DFT results

revPBE predicts that a neutral vacancy on the indium sublattice (V(In)) in antiperovskite La3InC (40 atoms/cell) has a density of states within about 0.4 eV of the Fermi level of 0.782 states/eV per atom. PBEsol predicts that a neutral vacancy on the copper sublattice (V(Cu)) in Cu3Sn (space group P63/mmc, #194) (24 atoms/cell) has a density of states within about 0.4 eV of the Fermi level of 0.287 states/eV per atom. PBE predicts that Rb substituting for K in KNi2Se2 (space group I4/mmm) (1 in 5) has a density of states within about 0.4 eV of the Fermi level of 1.057 states/eV per atom. PBE gives Si substituting for Sb in LaFe4Sb12 (space group Im-3) (8.33% Si) (remark: doubtful) a density of states within about 0.4 eV of the Fermi level of 0.515 states/eV per atom and a spin polarisation near the Fermi level of -53.83 %.